Task: estimate the r2SCAN+rVV10 on rescaled r2SCAN geometries result for O at a vacancy trap on the W sublattice of cubic NW [Pm-3m] (3 W adjacent to O, host N shifted off the ideal sites, including the cost of creating the vacancy, O supplied by H2O with H2 evolution, pure W as reference for the removed atom) (remark: not checked against measurements).
Answer: solution energy without ZPE correction 2.12 eV and ZPE-corrected solution energy (ZPE from r2SCAN) 1.90 eV

Task: estimate the PBEsol on r2SCAN geometries result for In_i in amorphous Ta50C25N25 (inserted into the largest voids, then relaxed, average over sites) (remark: not checked against measurements; a learned potential made the glass).
Answer: solution energy referenced to bulk In 1.99 eV

Task: estimate the r²SCAN result for Mg on Al's site in Ni2Al3 [P-3m1] (the lowest of the inequivalent sites, rich limits set by the pure elements or spontaneous vacancies, ignoring other compounds) (remark: not checked against measurements).
Answer: heat of solution of bulk magnesium at the Ni-rich limit 0.09 eV and heat of solution of bulk magnesium at the Al-rich limit 1.16 eV

Q: What does r²SCAN give for substitutional Re on the Ta site in cubic CTa [Fm-3m] (chemical potentials bounded by the elemental phases or spontaneous vacancy formation, competing compounds not considered) (remark: not checked against measurements)?
A: The heat of solution of bulk rhenium at the Ta-rich limit is 2.09 eV and the heat of solution of bulk rhenium at the C-rich limit is 1.46 eV.

Q: What does r2SCAN+rVV10 on rescaled r2SCAN geometries give for Cl at a vacancy trap on the Ti sublattice of hexagonal AlNTi2 [P63/mmc] (Cl coordinated by 3 Ti, one Al displaced from its lattice site onto the Ti sublattice, vacancy formation energy included, referenced to Cl2 gas and elemental Ti) (remark: not checked against measurements)?
A: The solution energy without ZPE correction is 2.91 eV and the ZPE-corrected solution energy (ZPE from r2SCAN) is 2.94 eV.

Task: estimate the r2SCAN on r2SCAN+rVV10 geometries result for one Kr atom in amorphous Si:H at 10 at.% H concentration (cell composition H12Si108) (deepest energy well in a single cell, centered 2.57 Å from the closest atom of the undisturbed matrix, with a closest contact of 2.68 Å between Kr and H) (remark: not checked against measurements; a learned potential made the glass).
Answer: dissolution energy (referenced to the free gas, negative if favorable) 0.05 eV

Task: estimate the optB86b-vdW on r2SCAN geometries result for substitutional Na on the Nb site in hexagonal NNb [P-6m2] (chemical potentials bounded by the elemental phases or spontaneous vacancy formation, competing compounds not considered) (remark: not checked against measurements; a structure wasn't relaxed in its final electronic state).
Answer: heat of solution of bulk sodium at the Nb-rich limit 3.71 eV and heat of solution of bulk sodium at the N-rich limit 1.04 eV

Task: estimate the PBEsol on r2SCAN geometries result for substitutional Y on the Ta site in trigonal CTa2 [P-3m1] (chemical potentials bounded by the elemental phases or spontaneous vacancy formation, competing compounds not considered) (remark: not checked against measurements).
Answer: heat of solution of bulk yttrium at the Ta-rich limit 2.07 eV and heat of solution of bulk yttrium at the C-rich limit 1.07 eV

Task: estimate the r²SCAN result for Ge on N's site in TaN [P-62m] (rich limits set by the pure elements or spontaneous vacancies, ignoring other compounds) (remark: not checked against measurements; may not be converged with the cell's size).
Answer: heat of solution of bulk germanium at the Ta-rich limit 4.61 eV and heat of solution of bulk germanium at the N-rich limit 7.31 eV

Q: What does PBEsol on rescaled r2SCAN geometries give for B at a vacancy trap on the Ti sublattice of tetragonal NTi2 [P42/mnm] (1 N around B, vacancy creation plus B insertion, α-boron and elemental Ti reservoirs) (remark: not checked against measurements)?
A: The solution energy without ZPE correction is 4.21 eV.

Q: What does r2SCAN+rVV10 on rescaled r2SCAN geometries give for interstitial I in cubic AlRh [Pm-3m] (energetically preferred site, I surrounded by 2 Al and 4 Rh, off-site Al host atoms, with respect to the isolated I2 molecule) (remark: not checked against measurements; the small cell strains the interstitial, raising its energy)?
A: The solution energy without ZPE correction is 12.49 eV and the ZPE-corrected solution energy (ZPE from r2SCAN) is 12.52 eV.

Task: estimate the r2SCAN+rVV10 on r2SCAN geometries result for Rh_i in amorphous La2O3 (net charge +1, Fermi energy at midgap, cell average over ground-state sites) (remark: not checked against measurements; a learned potential made the glass; the glass settled further in some cells).
Answer: solution energy referenced to bulk Rh 0.87 eV and solution energy relative to a free Rh atom -4.92 eV